{"compound": "reconstructed, initially unterminated m-HfO2(001) with 2 F substituting for each O (5.7 per nm²)", "system": "recoil ejection of HfF4 from the surface, E_kick = 11.91 eV away from the surface along its normal, on HfF4 as a whole incl. bridging ligands, single run, 3 Hf-O and 3 F-Hf anchoring bonds, Hf 1.69 Å below the topmost atom, 1.06 nm² cell, 0 K", "method": "r2SCAN molecular dynamics", "remark": "may be off, as the trajectory didn't conserve energy well", "magnetic moment enclosed by the atom-centred spheres of the HfF4 at a simulation time of 209.25 fs [μB]": 0.00}